First-principles data

Q: What does rigid-ion Morse (force field) give for rhombohedral Mg4Zn3O7 [R-3m]?
A: The GH is 105.8 GPa, the Hill-averaged Young's modulus is 264.7 GPa, the second-order elastic constant C11 is 321.6 GPa, the second-order elastic constant C12 is 108.1 GPa, the second-order elastic constant C13 is 102.1 GPa and the second-order elastic constant C33 is 327.8 GPa.